Simulation summary

optB88-vdW//rev-vdW-DF2 run on reaction MoH2(EtCp)2* → MoH2(cyclo[C(CH2CH2)CHCHCHCH])(EtCp)* + H* on Mo(110) precovered with 9.1 H per nm², 1.75 nm² cell (remark: the same calculation in rev-vdW-DF2 missed its lab check on clean surfaces' barriers; an adsorbate's ring lies on the surface, and has nearly left its metal) finished: E_TS − E_IS, with the adsorbed reactant as initial state = 1.03 eV
LC-ωPBE-D3(BJ)/SMD//B3LYP-D4 with no outer waters run on aqueous conversion of [Fe(C2H8N2)2(H2O)2]²⁺ (octahedral, quintet, ligand bound by 4 amine N) to [Fe(C2H8N2)2(H2O)2]²⁺ (octahedral, singlet, ligand bound by 4 amine N), ligand, in any protonation state: ethylenediamine (remark: not checked against measurements) finished: standard ΔG at 25 °C = 67.7 kJ mol⁻¹
DFT-HSE06 run on an O vacancy near the interface of HfO2 on GaN(0001), 1.9 Å into the amorphous HfO2 from interface 2, the N face, (000-1), of GaN against HfO2, at a site bonded to 2 Hf (remark: one site in one model; one charge is only metastable; this method missed its lab check) finished: Franck–Condon (vertical) charge transition level, -1 → 0, above the GaN valence band edge = 2.74 eV, E_relax after vertical transition (-1 → 0) = 0.72 eV, configuration coordinate displacement ΔQ for the 0/-1 transition = 5.6 amu^½ Å
PBEsol on r2SCAN+rVV10 geometries run on antipolar Pbca HfO₂ (001) slab in vacuum (6 cation layers), indexed on a 10.0 × 5.2 × 5.0 Å cell, bare, doped with 2 Al for Hf and 1 O vacancy per 52 Å² cell, dopants in the outermost cation layer (remark: the same calculation in r2SCAN+rVV10 missed its lab check; the doped film is only metastable with the dopants in the middle) finished: segregation energy E_seg relative to the slab centre (negative = favourable) = -1.188 eV per Al
PBEsol ΔSCF on r2SCAN geometries run on zinc-blende GaSb [F-43m], vacancy of Ga next to interstitial H, charge -2, atom: Sb with 1 H at 1.70 Å and 3 Ga at 2.65 to 2.66 Å, 1.7 Å from the defect (remark: such values missed their lab check, which had only other elements; one k-point can split like atoms by about 0.3 eV) finished: Sb 3d XPS chemical shift relative to the defect-free host = -0.06 eV
DFT-r2SCAN run on amorphous InZnO_x (In/Zn = 1/2), Zn atom (bonded to 4 O; 3.32 Å from the defect) at an O vacancy (charge +2; the missing O was bonded to 1 In and 3 Zn; nearest metals Zn at 1.8 Å, In at 2.5 Å, Zn at 2.5 Å, Zn at 2.6 Å and In at 3.3 Å) (remark: not checked against measurements; a learned potential made the glass; includes a lasting rearrangement of the glass; without the cell's charged background, about 0.2 eV higher per unit of positive charge; with the core hole its sign may differ) finished: Zn 1s binding energy shift in the initial-state approximation, relative to the Zn mean in the pristine film = 0.08 eV, ΔE_B(Zn 1s, initial state) with respect to the same site in the defect-free cell = 0.01 eV
r2SCAN on r2SCAN+rVV10 geometries run on 2H-WS2 (P63/mmc) with Sb on 1% of the S sites (3.7×10²⁰ cm⁻³), bulk layered crystal, periodic array of neutral dopants, at the undoped r2SCAN+rVV10 lattice, no spin-orbit coupling (remark: not checked against measurements) finished: computed intrinsic band gap of the host material = 1.149 eV
G0W0@ωB97X-D3(BJ)//ωB97X-D3(BJ) run on gaseous IrF(CO)3, name: tricarbonylfluoroiridium (remark: not checked against measurements) finished: IE of occupied level 13, numbered from the top with degenerate levels merged = 19.6 eV, IE of occupied level 14, numbered from the top with degenerate levels merged = 20.2 eV, IE of occupied level 15, numbered from the top with degenerate levels merged = 20.7 eV, IE of occupied level 16, numbered from the top with degenerate levels merged = 33.6 eV, IE of occupied level 17, numbered from the top with degenerate levels merged = 35.1 eV, IE of occupied level 18, numbered from the top with degenerate levels merged = 36.4 eV
ωB97M-V/SMD//B3LYP-D4 with no outer waters run on complex formation equilibrium C₆H₆O + [Hf(OH)₂(H₂O)₆]²⁺ ⇌ [Hf(C₆H₅O)(OH)(H₂O)₆]²⁺ + H₂O in aqueous medium, ligand, in any protonation state: phenolate (remark: not checked against measurements, and ωB97M-V/SMD's mean absolute error on binding constants is 9.3 log units) finished: log_10 K (25 °C) = 0.8, standard Gibbs free energy change for the reaction at 25 °C = -4.4 kJ mol⁻¹
RPBE run on Ru on the Si site at the tetragonal WSi₂(110)/Si-terminated 3C-SiC(111) coincidence interface, one solute atom per 0.71 nm², matched at 4:9 surface cells, rotated by 0.2°, SiC strained by -1.7% and -2.5% (remark: the same calculation in r2SCAN missed its lab check; an idealized interface, with no sites tried inside the SiC; includes a transfer of charge that parted faces wouldn't have) finished: solute-induced change in the work of separation per solute atom in the Rice-Wang model, solute on the SiC side after fracture (negative = embrittling) = 0.97 eV
DFT-r2SCAN run on non-crystalline In–Ga–Zn oxide with [In]:[Ga]:[Zn] = 1:3:2, 12 O atoms (those within 4 Å of the defect) at interstitial H (charge -1; as H on metal; nearest metals Ga at 1.8 Å, In at 1.9 Å, Ga at 3.1 Å, Ga at 3.3 Å and Ga at 3.3 Å) (remark: not checked against measurements; a learned potential made the glass; usually not the lowest form at this charge; includes a lasting rearrangement of the glass; without the cell's charged background, about 0.2 eV higher per unit of positive charge) finished: site-averaged initial-state O 1s CLBE shift relative to the same sites without the defect = -0.06 eV
DFT-r2SCAN run on F diffusion along the Σ5 (210)[001] symmetric tilt grain boundary in fcc Ir (remark: this method missed its lab check) finished: segregation energy, E_seg, with respect to the most stable bulk site in Ir (negative for attraction) = -1.40 eV
ωB97X-D3(BJ) run on transition state of the gas-phase silylation Rh(hfac)(CO)2 + SiH2Cl2 → Rh(SiHCl2)(CO)2 + Hhfac, singlet path, step 1 of 2; Hhfac: hexafluoroacetylacetone (enol), hfac: hexafluoroacetylacetonate finished: d(H–O) for the bond formed by the reaction = 2.60 angstrom, MBO of the H–O bond that forms in the reaction = 0.00
RPBE ΔSCF on r2SCAN+rVV10 geometries run on clean W(110) surface, C atom (in C4H10O2P; bonded to 2 H and 2 C; one of 2 alike) of reacted BuPO3H2 (split into C4H10O2P (on W) and OH (on W)), coverage 0.67 per nm² (remark: its lab check passed, but had no case like this; other products may be lower) finished: C 1s binding energy (referenced to the Fermi level, calibrated to one measured line) = 284.57 eV
ωB97X-D3(BJ) run on TS of the protolysis HfF₄(g) + PH₃(g) → Hf(PH₂)F₃(g) + HF(g), singlet path finished: absolute frequency of the imaginary mode = 428 cm-1, Hirshfeld fragment charge (first reactant) = -0.10 e
harmonic transition-state theory on rev-vdW-DF2 run on the reaction Al(N(CH3)2)2I* → Al(N(CH3)2)2* + I* on Al/Cu-terminated η2-CuAl(001) (axes b < c < a) (remark: this method missed its lab check on barriers) finished: log10 of the forward rate coefficient in s⁻¹ at 200 °C = 6.4, log10 of the forward rate coefficient in s⁻¹ at 300 °C = 7.6, log10 of the forward rate coefficient in s⁻¹ at 400 °C = 8.4, log10 of the backward rate constant in site⁻¹ s⁻¹ at 300 °C and unit coverages = 6.6, log₁₀ of the surface reaction probability per collision from the gas phase at 300 °C = 0.0